Calculated properties

1. Σ59 (553)[1-10] symmetric tilt grain boundary in fcc Cu, uniaxial strain along the GB normal at 0 K with no lateral strain, 50-site bicrystal supercell, shortest dimension 2.5 Å, 12 Å between GBs, E_cut = 450 eV, zero strain at the clean bicrystal length, positive in tension: r2SCAN meta-GGA (remark: not fully relaxed; a rearranged structure's, as it has already given way in part) stress along the loading direction at 15% strain 8.7 GPa